First-principles data

AgZnAsO₄ (No. 82)
functional: DFT-r2SCAN
remark: doubtful: two programs disagree under PBEsol
shortest distance from As to its first shell of neighbours: 1.694 Å
longest distance from As to its first shell of neighbours: 1.694 Å

Lu2BiAsO8 (C2), -2.4% biaxial strain in the (001) plane
functional: DFT-r2SCAN
remark: doubtful: two programs disagree under PBEsol
shortest distance from As to its first shell of neighbours: 1.689 Å